Simulation summary

compound & symmetry & system & method & remark & result \\
\hline
OH/H-terminated Si(100)-(2×1) (one of each per dimer, all OH on the same side of the dimer row) & - & band of the O-H stretch of OH bonded to Si (one mode per cell) at the reacting site after the step O-H* + O-MoO2Cl* → (O)2MoO2* + HCl (earlier: MoO2Cl2 binds at O-H and loses Cl as HCl), 1.2 nm² surface cell & DFT (PBEsol) & not checked against measurements; the product may have lower forms & infrared intensity per cell for polarization perpendicular to the surface 27 km/mol \\
rutile TiO2 with 1 Y for Ti and 1 interstitial Li in 16 formula units & - & lowest arrangement found, stress-free, space group P1, the ideal rutile cell's axes a ≤ b & DFT (PBEsol) & the same calculation in r2SCAN+rVV10 missed its lab check; the rutile cell can't hold a distortion that may lower it; undoped rutile TiO2 comes out much too soft & soft-mode wavenumber along a 63 cm⁻¹; b-axis soft-mode frequency 135 cm⁻¹; soft-mode frequency along the c axis 60 cm⁻¹; relative contribution of the soft mode to the lattice dielectric constant along a 0.11; ratio of the soft-mode dielectric strength to the ionic permittivity along b 0.10; ratio of the soft-mode dielectric strength to the ionic permittivity along c 0.25 \\
perovskite SrZrO3 with 1 Ge for Zr in 8 formula units & - & stress-free, space group P-1, pseudocubic axes a ≤ b ≤ c, single domain at 0 K and fixed strain & DFT (PBEsol) & the same calculation in r2SCAN+rVV10 missed its lab check & static relative permittivity ε$_{r}$ (lowest principal value) 34.2; intermediate principal value of the static permittivity tensor 35.1; maximum principal static relative permittivity 53.5 \\
ZrCl4 adsorbed on bare Ni(100) & - & coverage 1.04 per nm², intact & r²SCAN+rVV10 & this method missed its lab check & adsorption energy, defined as E(adsorbate/surface) − E(surface) − E(free adsorbate) -3.41 eV \\
hexagonal La2O3 & P-3m1 & Co on La's site, net spin 4 μB at charge 0 and 3 μB at charge -1 & DFT (r2SCAN) & this method missed its lab check & E(0/-1) - E$_{VBM}$ 1.78 eV; E$_{CBM}$ - E(0/-1) 2.45 eV \\
the transition state of the gas-phase ligand exchange MoO2(acac)2 + BH3 → MoH(O)2(acac) + BH2OC(CH3)(CHC(CH3)(O)) & - & singlet path, step 1 of 2; acac: acetylacetonate & ωB97X-V & - & B–O distance (bond formed in the reaction) 1.58 Å; B-O MBO (bond formed on reaction) 0.52 \\
zinc-blende GaAs & F-43m & Be on Ga's site next to a vacancy of As, net spin 1 μB at charge +1 and 0 μB at charge 0, in a metastable form at charge +1 and 0 & DD-r²SCAN & one charge is never the lowest (negative U); such values missed their lab check & E$_{em}$ for electron capture at q = +1 (vertical, if radiative) 0.48 eV; E$_{abs}$ for hole photoemission to the valence band from q = +1 (vertical) 0.86 eV \\
AlMe2(OiPr) adsorbed on bare β-Si3N4(0001) & - & coverage 0.67 per nm², reacted: split into Al (on N), 2 × CH3 (on Si) and C3H7O (on Si), 2 Al-C and 1 Al-O bonds opened & ωB97M-V//r²SCAN+rVV10 & not checked against measurements; counts from the monomer, though the vapour can be largely dimers; the surface is metastable, as it has a lower form; other products may be lower & reactive adsorption energy relative to the gas-phase molecule (negative = exothermic) -8.16 eV \\